First-principles data

alpha-Al2O3 [R-3c], Y on Al's site next to Zr on Al's site, charge -1, spin 1, about C1 symmetry, nucleus: Al with 6 O at 1.73 to 2.05 Å, 3.64 Å from the atom with the most spin by DD-PBE0 on HSE06 geometries (remark: the isotropic part lacks core polarization) => ²⁷Al isotropic hyperfine coupling constant 9.42 MHz, b(²⁷Al) = (A<sub>∥</sub> − A<sub>iso</sub>)/2 0.68 MHz
2H-AlN, missing N atom neighboring Si replacing Al, charge -1, spin 1/2, about Cs symmetry, nucleus: Al with 3 N at 1.93 to 1.95 Å, 2.71 Å from the atom with the most spin, mean of 2 alike by r2SCAN on HSE06 geometries (remark: the isotropic part lacks core polarization) => ²⁷Al isotropic hyperfine coupling constant 293 MHz, b(²⁷Al) = (A<sub>∥</sub> − A<sub>iso</sub>)/2 19.6 MHz